| Crystal | Space group | System | Method | Remark | Result |
|---|---|---|---|---|---|
| amorphous InGaZnO4 cooled from the melt at 3 K/ps | - | O atom (neighbours In at 2.06 Å (which has 5 O), Zn at 2.07 Å (5 O), In at 2.19 Å (6 O), In at 2.55 Å (6 O)), undefected host, quenched structure no. 6, broadening width 1 eV, energies corrected to reproduce the experimental peak in ZnO | r2SCAN with half a core hole | not checked against measurements; a learned potential made the glass | oxygen K-edge photoabsorption cross section at peak 1 of 4 1.11 Mb; O K-edge XAS intensity at the top of peak 2 of 4 (as a cross section) 0.99 Mb; photoabsorption cross-section σ at the 3rd of 4 O K-edge peaks 0.47 Mb; σ_peak (O K-edge, peak 4 of 4) 0.46 Mb |
| the reaction Si2Cl6* → SiCl2SiCl3* + Cl* on Si-terminated NbSi2(10-12) precovered with 3.9 CH3O per nm² | - | 1.53 nm² cell | harmonic transition-state theory on r2SCAN+rVV10//rev-vdW-DF2 | the same calculation in rev-vdW-DF2 missed its lab check on clean surfaces' barriers; the layer rearranges into a higher form than its reference, and a lower one may exist; any barrier to entering the layer is left out; may be too fast, as any rise to the separated fragments isn't counted | log10 of the reactive sticking coefficient at 300 °C, neglecting site blocking by the layer -4.4 |
| second transition state in the aqueous cleavage of the Zn-O bond of Zn(OH)(H2O)2-OZn(OH)(H2O)2 (a cluster model of an oxide of In, Ga, Zn or Sn, such as IGZO or ITO) by H2SO4 | - | 3 further explicit waters, etchant at 1 mol/L, its parts already together, a path on which the metal first binds the new group; at this point: Zn-O breaks | ωB97M-V/SMD//B3LYP-D4 | - | Wiberg bond order (WBO) of the zinc–oxygen bond to the leaving group 0.04; charge of the central Zn in Knizia's intrinsic atomic orbital scheme 1.56 e; q_IAO(leaving O) -1.04 e |
| 4H-carborundum | - | P–Ti defect pair (P_{C}–Ti_{Si}), 4H polytype, charge 0, spin 1/2, on the quasi-cubic site of C and the quasi-cubic site of Si, about Cs symmetry, nucleus: Si with 4 C at 1.84 to 1.94 Å, 2.69 Å from the atom with the most spin, mean of 2 alike | r2SCAN on HSE06 geometries | not fully relaxed | spin density integrated over the atom's Voronoi cell 0.024 electrons |
| In-Ga-Zn oxide (amorphous, 2:3:1 metal atomic ratio) | - | O atom (bonded to 1 In and 3 Ga; 3.21 Å from the defect) at an O vacancy (charge 0; the missing O was bonded to 1 In, 2 Ga and 1 Zn; nearest metals In at 1.6 Å, Ga at 1.7 Å, Ga at 2.3 Å, Zn at 2.8 Å and Ga at 3.4 Å) | r²SCAN | such values missed their lab check; a learned potential made the glass | ¹⁷O quadrupolar coupling constant C_Q 2.52 MHz; electric field gradient asymmetry parameter 0.53 |
| gas-phase reaction HfCp2Cl2 + Si(NH2)4 → Hf(NH2)Cp2Cl + SiCl(NH2)3 | - | second reactant: a molecular model of an amino group; surface modeled: silicon nitride | r2SCAN-D4//ωB97X-D3(BJ) | not checked against measurements; part of the path wasn't followed, so the barrier may be higher | enthalpic barrier at 298 K from infinitely separated reactants along the singlet reaction path 87.1 kJ mol⁻¹ |
| the reaction Mo(NH)I* → Mo(HI)N* on Mo/N-terminated β-Mo2N(001) | - | - | harmonic transition-state theory on r2SCAN+rVV10//rev-vdW-DF2 | the same calculation in rev-vdW-DF2 missed its lab check on barriers; a lower path, on which other bonds change too, may exist | log10 of the reverse rate constant in s⁻¹ at 300 °C 5.0 |
| In-Ga-Zn oxide (amorphous, 1:2:1 metal atomic ratio) | - | In atom (bonded to 5 O; 3.80 Å from the defect) at an O vacancy holding two H (charge 0; as two H on metals; the missing O was bonded to 2 Ga and 1 Zn; nearest metals Zn at 1.7 Å, Ga at 1.9 Å, Ga at 2.1 Å, Ga at 3.1 Å and Zn at 3.3 Å) | r²SCAN | not checked against measurements; a learned potential made the glass; with the core hole its sign may differ | In 1s binding energy shift without final-state effects, relative to the In average in the defect-free film 0.15 eV; In 1s binding energy shift in the initial-state approximation, relative to the same atom without the defect 0.08 eV |
| gaseous Ir(PF3)2 | - | name: bis(trifluorophosphine)iridium | binary-encounter-Bethe (BEB) theory on G0W0 levels//ωB97X-D3(BJ) | not checked against measurements | Maxwell-averaged electron ionisation rate coefficient ⟨σv⟩ at T_e = 2 eV 7.4e-16 m³/s; Maxwell-averaged electron ionisation rate coefficient ⟨σv⟩ at T_e = 3 eV 4.6e-15 m³/s; Maxwell-averaged electron ionisation rate coefficient ⟨σv⟩ at T_e = 5 eV 2.5e-14 m³/s; Maxwell-averaged electron ionisation rate coefficient ⟨σv⟩ at T_e = 10 eV 1.2e-13 m³/s |
| zirconium(III) nitride (ZrN) | Fm-3m | bound O–vacancy pair, with the vacancy on the Zr site,, O coordinated by 3 Zr and 4 N | RPBE on rescaled r2SCAN geometries | not checked against measurements; a site further from the vacancy may bind it more | interstitial O–vacancy binding energy without zero-point correction (positive = attractive) 0.13 eV; O–vacancy binding energy (relative to interstitial O, positive for attraction, with r2SCAN ZPE correction) 0.15 eV |
| beta-trisilicon tetranitride | - | Ge–Ge defect pair (Ge_{Si}–Ge_{Si}), charge -1, spin 1/2, about C1 symmetry, nucleus: N with 2 Si at 1.65 to 1.68 Å and 1 Ge at 1.91 Å, 1.91 Å from the atom with the most spin | HSE06 | this charge is never the stable one | spin-up minus spin-down p occupation in the atom's PAW sphere 0.090 electrons |
| the gas-phase silylation CoCl2 + Si2H6 → Co(SiH3)Cl + SiH3Cl | - | - | ωB97M-V//ωB97X-D3(BJ) | - | Eckart tunneling coefficient of the highest-lying transition state at 100 °C 1; Eckart tunneling coefficient of the highest-lying transition state at 200 °C 1; Eckart tunneling coefficient of the highest-lying transition state at 300 °C 1; Eckart tunneling coefficient of the highest-lying transition state at 400 °C 1 |
| the reaction H2* → 2 H* on Ir(111) precovered with 2.9 PF3 per nm² | - | 1.03 nm² cell | RPBE//rev-vdW-DF2 | a stray imaginary mode, so a lower structure may lie near; the saddle is mainly another motion than the bond's breaking; the clean surface's value is doubtful | E_TS(covered) − E_TS(clean), both relative to the gas phase 0.05 eV |
| lone Pt adatom on free-standing Cairo-pentagonal monolayer PdSe2 | - | - | rev-vdW-DF2 | such values missed their lab check | (-1/-2) level relative to the valence band maximum 2.18 eV; (-1/-2) level's depth below the conduction band minimum -0.79 eV; position of the -1/-2 defect transition level relative to E_vac -3.42 eV |
| net deposition reaction 5 TiI4(gas) + 4 SiCl4(gas) + 18 H2(gas) = Ti5Si4(solid) + 16 HCl(gas) + 20 HI(gas) | - | - | RPBE//rev-vdW-DF2 | this method missed its lab check, putting depositions too far uphill | ΔE_elec of reaction 25.92 eV; ΔG_rxn (200 °C, each gas at 1 bar) 18.72 eV; ΔG_rxn (300 °C, each gas at 1 bar) 17.32 eV; ΔG_rxn (400 °C, each gas at 1 bar) 15.95 eV |
| a single Mg adatom on Si(100)-(2×1), with one Cl on each dimer atom | - | - | rev-vdW-DF2 | the same calculation in r2SCAN+rVV10 missed its lab check on barriers; the adatom is metastable, as it's lower once it enters or rearranges the surface; it may sink or react before it hops | adatom migration barrier for hopping in the most favorable direction 0.833 eV |